Calculated properties

compound, case, theory, remark, ionisation energy (mean of both faces) [eV], electron affinity (mean of both faces) [eV], computed band gap (counting any surface states) [eV]
"slab model of the tetragonal HfO2 (110) surface (P42/nmc, free-standing, 6 cation layers)", "2 adsorbed HCl per face per 26 Å² surface unit cell, indices based on a 3.6 × 3.6 × 5.2 Å unit cell", one-shot HSE06 on r2SCAN+rVV10 orbitals and geometries, not checked against measurements; it may have no barrier to the lower form; sensitive to the arrangement of H; only metastable; the k-mesh can miss a band edge, 8.72, 3.23, 5.49